Simulation summary

the gas-phase dissociative ionization e⁻ + Si2F6 → SiF3⁺ + SiF3 + 2 e⁻, parent molecule: hexafluorodisilane by PBE0-D3(BJ)//ωB97X-D3(BJ) (remark: not checked against measurements) => Eth (thermochemical, 0 K) 12.77 eV
α-cristobalite SiO2(101) surface with 4.9 single silanol groups/nm², reaction O-H* + SiH3(NMe2) → O-SiH3* + HNMe2 (first ligand exchange), 1.63 nm² supercell by r²SCAN+rVV10 (remark: not checked against measurements) => ΔE_ads of the pre-reaction complex (negative when bound) -0.73 eV, reaction energy with reactants and products at infinite separation -0.58 eV, final-state energy with the by-product desorbed, referenced to the isolated reactants (best site found) -0.65 eV, pre-desorption reaction energy E_rxn (vs. separated reactants) -1.36 eV, desorption energy of the gaseous byproduct 0.78 eV
indium gallium zinc oxide (InGaZnO4) (space group No. 10), Re_Ga, ordered cations, spin moment of 2 μB in the +2 charge state and 3 μB in the +1 charge state by r²SCAN + one-dimensional multiphonon theory with HSE06 coupling (remark: one charge would lose its carrier to a band; from an extrapolated curve; other routes probably dominate; such values missed their lab check badly, and real capture can be far faster) => direct MPE electron capture cross section at 300 K (initial charge +2) 1.7e-19 cm²
one Mo atom on free-standing monolayer 1H-MoTe2 with one Mo vacancy by HSE06+rVV10 on r²SCAN+rVV10 geometries (remark: not checked against measurements; leaving the opening costs more) => penetration barrier through the sheet from the most stable site 6.97 eV
gas-phase dissociation Si(tBu)F3⁻ → Si(tBu)F2⁻ + F by ωB97M-V//ωB97X-D3(BJ) (remark: not checked against measurements; the ion is at best metastable; a dipole-bound anion wouldn't show in this basis) => dissociation energy (T = 0 K) 4.32 eV
second transition state in the aqueous cleavage of the Si-N bond of Si(OH)3-N(SiH3)2 (a cluster model of silicon nitride) by HF2⁻ with NH4⁺, 3 further explicit waters, etchant at 1 mol/L, its parts already together, associative path; at this point: H transfer by ωB97M-V/SMD//B3LYP-D4 => WBI(Si–N_leaving) 0.57, IAO atomic charge at the Si centre 1.84 e, leaving-nitrogen IAO charge -1.34 e
Be-substituted polar orthorhombic Hf0.5Zr0.5O2 with Be on 3.12% of cation sites and 1.56% of the O sites vacant to compensate it, (111) film, -2% epitaxial strain, one Zr16Hf15BeO63 SQS supercell by DFT (LDA) (remark: not checked against measurements) => ⟨ε^S⟩, static relative permittivity 22.2, out-of-plane static relative permittivity of the film, strain-clamped 23.0, mean high-frequency relative permittivity 5.27, static k value along the long a-axis at fixed strain 19.5, static relative permittivity εr along the b axis at constant strain 23.4, polar-axis (c) static dielectric constant, strain-clamped 23.8
bare NiAl(110), reaction RuCp2 → C10H9Ru* + H* (by C-H scission; RuCp2 = bis(cyclopentadienyl)ruthenium), 0.92 nm² cell by optB88-vdW//r²SCAN+rVV10 (remark: not checked against measurements) => adsorbed-product state energy with respect to the isolated reactants (with annealing of the surface) -0.40 eV